Computed values

Compound, Space group, Theory, Result
monoclinic Sr3Ge3Si, C2/m, r²SCAN, small-sphere absorption in water over the 400–700 nm range 13 μm²/μm³; small-sphere absorption in water over the 700–1350 nm range 5.4 μm²/μm³
tetragonal Pd3Ga, P4/mbm, r²SCAN, enthalpy of formation -0.49 eV/atom
orthorhombic Ba3AgIn2, Cmmm, r²SCAN, imaginary part of the interband dielectric function at 3 eV 7.3; imaginary part of the interband dielectric function at 5 eV 3.7
monoclinic RbMnInI4, P2_1/m, r2SCAN+U+rVV10, absolute value of the nuclear quadrupole coupling constant of manganese 11.1 MHz; highest nuclear quadrupole resonance frequency of manganese 3.15 MHz; EFG Vzz (In) -1.67 ×10²¹ V/m²; (Vxx − Vyy)/Vzz at the In site 0.54; absolute value of the nuclear quadrupole coupling constant of indium 31.1 MHz; highest nuclear quadrupole resonance frequency of indium 5.05 MHz
tetragonal CaZn2Ge2, I4/mmm, r²SCAN, DOS(EF) 0.21 per eV per atom
orthorhombic YMg2Ag, Cmcm, r²SCAN, EFG Vzz (Ag) 3.85 ×10²¹ V/m²; (Vxx − Vyy)/Vzz at the Ag site 0.18
tetragonal Sc2SiO5 (scandium oxyorthosilicate), I4_1/amd, GW (G0W0 from r2SCAN), calculated Eg (direct) 5.88 eV; quasi-particle pole strength at the valence band top 0.78; QP renormalization factor Z_CBM 0.81
monoclinic TiAsSe4, C2/m, r2SCAN+rVV10, avg. Im ε_inter for λ from 800 to 2500 nm 11
Ba2NiCuP2, P-6m2, r²SCAN, PDOS(EF) of barium 5d orbitals per eV per atom of Ba 0.13; PDOS(EF) of nickel 3d orbitals per eV per atom of Ni 0.76; PDOS(EF) of copper 3d orbitals per eV per atom of Cu 0.13; PDOS(EF) of phosphorus 3p orbitals per eV per atom of P 0.34
tetragonal Sr4GeS5, I4, r2SCAN+rVV10, hydrostatic pressure coefficient of the energy gap -89.8 meV/GPa; calculated band gap volume deformation potential 4.55 eV; calculated hydrostatic deformation potential of the lowest direct gap (dE/d ln V) 2.81 eV; modulus of hydrostatic compression 50.7 GPa
monoclinic Rb2Pb3Br8, C2/m, r2SCAN+rVV10, effective hole mass parallel to b 2.9 m_0; hole effective mass at 7 degrees from the crystallographic a direction 3.7 m_0; hole effective mass at 7 degrees from the direction perpendicular to the ab plane 4.7 m_0
monoclinic Sc5AsSe5, C2/m, r²SCAN, "optical dielectric constant (real part, 633 nm) 5.8; absorptive part ε2 of the complex permittivity for 633 nm light 2.4"